{"formula": "methylated amorphous SiO2 (a model of SiOCH), with 2.8 Si-CH3 and 1.4 OH per nm²", "case": "reaction OH* + EtOH → OEt* + H2O (EtOH = ethanol), 1.45 nm² cell, gas at 10 Pa", "xc": "transition-state theory on optB88-vdW//r²SCAN+rVV10", "remark": "r2SCAN+rVV10 missed its lab check on sticking probabilities; one patch of a glass that a learned potential made; the slab may have a lower form; with estimated vibrations", "activation energy of the reaction from the adsorbed state, from the local Arrhenius slope at 250 °C [eV]": 1.19, "common logarithm of the forward reaction rate coefficient (per second, from the adsorbed state) at 250 °C": 0.2, "common logarithm of the rate coefficient for the reverse process (per second) at 250 °C": 3.6, "lg of the reactive collision probability at the surface at 250 °C": -9.1}
{"formula": "clean Co(0001) surface", "case": "reaction Ru(EtCp)2 → C14H17Ru* + H* (by C-H scission; Ru(EtCp)2 = bis(ethylcyclopentadienyl)ruthenium) at a full inhibitor layer of aniline (bound by aniline → C6H6N* + ½ H2; 2.0 per nm²), 1.47 nm² cell, gas at 10 Pa", "xc": "transition-state theory on rev-vdW-DF2//r²SCAN+rVV10", "remark": "not checked against measurements; the inhibitors move aside, over an unknown barrier; with estimated vibrations", "activation energy of the reaction from the adsorbed state, from the local Arrhenius slope at 250 °C [eV]": 0.99, "common logarithm of the forward reaction rate coefficient (per second, from the adsorbed state) at 250 °C": 3.6, "common logarithm of the rate coefficient for the reverse process (per second) at 250 °C": 4.1, "lg of the reactive collision probability at the surface at 250 °C": -6.1}
{"formula": "bare Ru(0001)", "case": "reaction BuSH → SBu* + H* (by S-H scission; BuSH = butanethiol), 1.01 nm² cell, gas at 10 Pa", "xc": "transition-state theory on r²SCAN+rVV10", "remark": "this method missed its lab check on sticking probabilities", "activation energy of the reaction from the adsorbed state, from the local Arrhenius slope at 250 °C [eV]": 0.09, "log10 A (s⁻¹), reaction from the adsorbed state, 250 °C": 12.3, "common logarithm of the forward reaction rate coefficient (per second, from the adsorbed state) at 250 °C": 11.4, "common logarithm of the rate coefficient for the reverse process (per second) at 250 °C": -3.1, "lg of the reactive collision probability at the surface at 250 °C": 0.0}
{"formula": "bare W(110)", "case": "reaction [C4H10O3P]* + Mo(CO)6 → [C4H10O3P]Mo(CO)5* + CO at a full inhibitor layer of butylphosphonic acid (bound by BuPO3H2 → PC4H10O3* + ½ H2; 5.4 per nm²), less one molecule per cell,, 1.48 nm² cell, gas at 10 Pa", "xc": "transition-state theory on r²SCAN+rVV10", "remark": "not checked against measurements; a higher saddle may lie on the way; from a constrained structure, not a true saddle; the reference layer relaxed to a lower form; with estimated vibrations", "activation energy of the reaction from the adsorbed state, from the local Arrhenius slope at 250 °C [eV]": 1.85, "log10 A (s⁻¹), reaction from the adsorbed state, 250 °C": 10.0, "common logarithm of the forward reaction rate coefficient (per second, from the adsorbed state) at 250 °C": -7.9, "common logarithm of the rate coefficient for the reverse process (per second) at 250 °C": 12.4, "lg of the reactive collision probability at the surface at 250 °C": -20.2}
{"formula": "a-Si₃N₄ with an areal density of 4.3 per nm² for NH₂ and 4.3 per nm² for NH", "case": "reaction C2F3O2* + H2O → CF3COOH + OH* at a full inhibitor layer of CF3COOH (bound by CF3COOH + NH2* → C2O2F3* + NH3; 3.4 per nm²), 1.16 nm² cell, gas at 10 Pa", "xc": "transition-state theory on optB88-vdW//r²SCAN+rVV10", "remark": "r2SCAN+rVV10 missed its lab check on layers' densities and losses; a higher saddle may lie on the way; its edge-sharing tetrahedra may be unusually reactive; one patch of a glass that a learned potential made; the slab has a lower form", "activation energy of the reaction from the adsorbed state, from the local Arrhenius slope at 250 °C [eV]": 0.67, "common logarithm of the forward reaction rate coefficient (per second, from the adsorbed state) at 250 °C": 4.3, "common logarithm of the rate coefficient for the reverse process (per second) at 250 °C": 2.9, "lg of the reactive collision probability at the surface at 250 °C": -5.8}
{"formula": "a-Al₂O₃ with an OH site density of 7.2 sites/nm²", "case": "reaction O-H* + MoOF4 → O-MoOF3* + HF at a full inhibitor layer of (dimethylamino)trimethylsilane (bound by SiMe3(NMe2) + H* → SiC3H9* + C2H7N; 2.7 per nm²), 1.11 nm² cell, gas at 10 Pa", "xc": "transition-state theory on rev-vdW-DF2//r²SCAN+rVV10", "remark": "not checked against measurements; one patch of a glass that a learned potential made; the slab has a lower form; with estimated vibrations", "activation energy of the reaction from the adsorbed state, from the local Arrhenius slope at 400 °C [eV]": 0.90, "common logarithm of the forward reaction rate coefficient (per second, from the adsorbed state) at 400 °C": 6.5, "common logarithm of the rate coefficient for the reverse process (per second) at 400 °C": 9.2, "kB T² d ln k_des/dT for the gaseous product at 400 °C [eV]": 0.18, "log10 of the desorption rate constant of the gaseous product in s⁻¹ at 400 °C": 12.8, "lg of the reactive collision probability at the surface at 400 °C": -7.7}
{"formula": "a-HfO₂ with an OH site density of 6.7 sites/nm²", "case": "reaction O-H* + Ru(EtCp)2 → O-Ru(EtCp)* + EtCpH (Ru(EtCp)2 = bis(ethylcyclopentadienyl)ruthenium) at a full inhibitor layer of 3-hexyne (bound by hexyne + H* → C6H11*; 2.5 per nm²), less one molecule per cell,, 1.19 nm² cell, gas at 10 Pa", "xc": "transition-state theory on rev-vdW-DF2//r²SCAN+rVV10", "remark": "not checked against measurements; crowded by its periodic images; from a constrained structure, not a true saddle; one patch of a glass that a learned potential made; with estimated vibrations", "activation energy of the reaction from the adsorbed state, from the local Arrhenius slope at 250 °C [eV]": 2.31, "common logarithm of the forward reaction rate coefficient (per second, from the adsorbed state) at 250 °C": -9.8}
{"formula": "clean Cu(111) surface", "case": "reaction Et2S2 → C2H5S* + C2H5S* (Et2S2 = diethyl disulfide), 0.88 nm² cell, gas at 10 Pa", "xc": "transition-state theory on optB88-vdW//r²SCAN+rVV10", "remark": "r2SCAN+rVV10 missed its lab check on sticking probabilities; crowded by its periodic images", "activation energy of the reaction from the adsorbed state, from the local Arrhenius slope at 250 °C [eV]": 0.17, "common logarithm of the forward reaction rate coefficient (per second, from the adsorbed state) at 250 °C": 11.4, "common logarithm of the rate coefficient for the reverse process (per second) at 250 °C": -0.1, "lg of the reactive collision probability at the surface at 250 °C": 0.0}
{"formula": "clean TiN(100) surface", "case": "reaction butanal → C4H7O* + H* (by C-H scission, on the surface's metal atoms), 1.16 nm² cell, gas at 10 Pa", "xc": "transition-state theory on optB88-vdW//r²SCAN+rVV10", "remark": "r2SCAN+rVV10 missed its lab check on sticking probabilities", "activation energy of the reaction from the adsorbed state, from the local Arrhenius slope at 250 °C [eV]": 0.93, "common logarithm of the forward reaction rate coefficient (per second, from the adsorbed state) at 250 °C": 4.6, "common logarithm of the rate coefficient for the reverse process (per second) at 250 °C": 4.5, "lg of the reactive collision probability at the surface at 250 °C": -1.3}